SiHCl3 + (CH3)2NNH2 → SiHCl2NHN(CH3)2 + HCl (gas-phase protonolysis) by ωB97X-D3(BJ) → reaction entropy change ΔS at 298 K and a pressure of 1 bar -19.5 J/(mol K), vibrational zero-point term in Δ_rH -12.6 kJ mol⁻¹
zircon-type O4SiZr, V_{Zr}-V_{O} pair, charge -2, atom: O with 2 Si at 1.65 to 1.76 Å and 1 Zr at 2.35 Å, 4.2 Å from the defect by r2SCAN ΔSCF (remark: such values missed their lab check) → O 1s core-level shift (CLS) referenced to the ideal bulk crystal 1.04 eV, initial-state O 1s binding-energy shift with respect to the pristine crystal 0.76 eV, screening contribution to the O 1s binding-energy shift with respect to the pristine crystal 0.28 eV
4H-CSi, Au_{i} center by HSE06 hybrid DFT (remark: a lower state may be missing; spin-orbit coupling matters here, and is left out; less sure for a partly filled d or f shell; the host's gap may be too narrow; the guest may have taken a host atom's site; this method missed its lab check) → double donor level (+2/+1) above E_v 0.55 eV, double donor level (+2/+1) below E_c 2.59 eV
gas-phase silylation Cu(P(CH3)3)Cp + SiH4 → Cu(P(CH3)3)(SiH3) + CpH by ωB97X-D3(BJ) → singlet TS entropy relative to isolated reactants (T = 298 K, p = 1 bar) -140.0 J/(mol K), ΔZPE‡ (singlet, relative to separated reactants) -3.7 kJ mol⁻¹